Calculated properties

[vdW-DF] Nb3W2C2N3 (P3m1), neutral O interstitial, 40-atom cell: electronic density of states near the Fermi level (within about 0.4 eV) = 0.175 states/eV per atom
[GGA-PBE] Co2Ni2SiGe (Pm), Au_{Ni} center (site 1 of 4), with 25% gold: electronic density of states near the Fermi level (within about 0.4 eV) = 0.736 states/eV per atom, spin polarization P close to the Fermi level = -10.03 %, total magnetic moment per cell = 0.629 Bohr magnetons, max. atomic spin moment ms = 0.229 Bohr magnetons
[GGA-PBEsol] Pt3CuAl4 (R3), Si_{Al} center (next to 1 Cu and 6 Pt), 1 of 16 replaced: electronic density of states near the Fermi level (within about 0.4 eV) = 0.250 states/eV per atom
[GGA-PBEsol] Ti2Al5 (R-3m), neutral Al-on-Ti antisite, 28-atom cell: electronic density of states near the Fermi level (within about 0.4 eV) = 0.617 states/eV per atom
[PBE+D3(BJ)] CuSb2GaTe5 (P3m1): electronic density of states near the Fermi level (within about 0.4 eV) = 0.351 states/eV per atom
[r2SCAN+SOC] AuCu3-type LaBi3 (remark: doubtful): electronic density of states near the Fermi level (within about 0.4 eV) = 0.601 states/eV per atom
[AM05] ordered TiSi0.75Ge0.25 (Fmmm), neutral V_{Ti} center (site 2 of 2), supercell of 32 atoms: electronic density of states near the Fermi level (within about 0.4 eV) = 0.696 states/eV per atom
[GGA-PBEsol] Hf5CN4 (I4/m), neutral C_{N} center, supercell of 30 atoms: electronic density of states near the Fermi level (within about 0.4 eV) = 0.249 states/eV per atom